First-principles data

r²SCAN predicts that the V_P–C_P complex in zinc-blende indium phosphide (space group F4̄3m) (charge +2, Cs symmetry) has an average C–In bond length (3 bonds of the defect C, 64-site supercell, single k-point) of 2.205 Å and a total spin moment m_spin of 0 μ_B.